First-principles data

DFT-PBEsol predicts that an iron-on-manganese substitution in orthorhombic LiMnPO4 (lithium manganese(II) phosphate) (Cmcm) (1 out of 4) (remark: not the ground state) has a substitution energy E_sub of 1.02 eV.
DFT-r2SCAN gives N substituting for Se (3-fold site) in LaRh6Se8 (R-3) (1 in 16) a substitution energy E_sub of 1.66 eV.
DFT-r2SCAN gives a strontium-on-calcium substitution in tetragonal CaCrMnP2 (I-4m2) (1 out of 5) (remark: doubtful: it includes the strain energy of another functional's geometry) a substitution energy E_sub of 0.32 eV.
DFT-HSE06 gives Ti substituting for V (site 2 of 2) in V2WMoSi8 (P2/m) (1 in 4) (remark: doubtful: it includes the strain energy of another functional's geometry) a substitution energy E_sub of 0.27 eV.
DFT-PBEsol predicts that S substituting for N in LaIr2B2N (I4/mmm) (1 in 5) has a substitution energy E_sub of 0.86 eV.
r2SCAN+rVV10 predicts that Co substituting for Cu in Pt3Cu2Al10 (I4/mmm) (1 in 4) has a substitution energy E_sub of 0.00 eV.
DFT-PBEsol gives an aluminum-on-platinum substitution in tetragonal YPtCuGa2 (P4/nmm) (1 out of 6) (remark: doubtful: it relaxed to a cell whose proportions differ from the given one's by over 8%) a substitution energy E_sub of 1.41 eV.
optB88-vdW predicts that a molybdenum-on-scandium substitution in 2H-ScCuO2 (P6_3/mmc) (1 out of 8) (remark: doubtful: it includes the strain energy of another functional's geometry) has a substitution energy E_sub of 5.90 eV.
r2SCAN+rVV10 predicts that an aluminum-on-tungsten substitution in 2H-tungsten(IV) telluride (P6_3/mmc) (1 out of 8) (remark: doubtful) has a substitution energy E_sub of 1.73 eV.
DFT-r2SCAN gives a palladium-on-iridium substitution in rhombohedral LiSr3IrO6 (R-3c) (1 out of 4) (remark: doubtful) a substitution energy E_sub of 0.93 eV.
rVV10 predicts that a chlorine-on-sulfur substitution (next to 3 Ti) in trigonal TiMoS2Se2 (P3m1) (1 out of 8) has a substitution energy E_sub of -0.65 eV.
DFT-PBEsol predicts that a titanium-on-cobalt substitution in PdCoO2 delafossite (1 out of 7) has a substitution energy E_sub of -4.48 eV.